DFT results

NdAgSn(11-20) slab (P6_3mc), 4.7 Å thick film by DFT-PBEsol → DOS within ~0.2 eV of E_F 1.794 states/eV per atom, spin polarisation of the electronic states near the Fermi level 53.34 %, highest spin magnetic moment among all atomic sites 3.180 μB
Ru2AgCu3(010) slab (Amm2), 7.5 Å thick film by HISS → DOS within ~0.2 eV of E_F 0.268 states/eV per atom